DFT results

4H-SiC, As dopant on a Si site neighboring a B dopant on a C site (As_Si–B_C), 4H polytype, charge +1, spin 1/2, on the quasi-cubic site of C and the quasi-cubic site of Si, about C1 symmetry, nucleus: As with 3 C at 1.93 Å and 1 B at 1.94 Å, part of the defect, 1.94 Å from the atom with the most spin by DD-PBE0 on HSE06 geometries (remark: probably depends on the cell's size) => quadrupole coupling eQVzz/h of ⁷⁵As -104 MHz, net spin on the atom (in its Voronoi cell) 0.000 electrons
zinc-blende GaAs (#216), antisite Ga on the As sublattice neighboring an O dopant on an As site (Ga_As–O_As), charge 0, spin 1/2, about C1 symmetry, nucleus: As with 4 Ga at 2.46 to 2.52 Å, 3.77 Å from the atom with the most spin by r²SCAN on HSE06 geometries => quadrupole coupling eQVzz/h of ⁷⁵As 31.3 MHz, net spin on the atom (in its Voronoi cell) 0.075 electrons
rutile GeO₂ (#136), As dopant on a Ge site (As_Ge), charge 0, spin 1/2, about D2h symmetry, nucleus: As with 6 O at 1.93 to 1.96 Å, part of the defect and with the most spin by DFT-HSE06 (remark: this charge is never the stable one; the sign means little, as η is near 1) => quadrupole coupling eQVzz/h of ⁷⁵As -27.3 MHz, field-gradient asymmetry η 0.93
α-quartz SiO₂, As dopant on a Si site neighboring a Ga dopant on a Si site (As_Si–Ga_Si), charge +1, spin 1/2, about C1 symmetry, nucleus: As with 4 O at 1.65 to 1.68 Å, part of the defect, 4.39 Å from the atom with the most spin by DD-PBE0 on HSE06 geometries (remark: HSE06, which gave the structure, may spread the hole too far) => quadrupole coupling eQVzz/h of ⁷⁵As -42.6 MHz, net spin on the atom (in its Voronoi cell) 0.000 electrons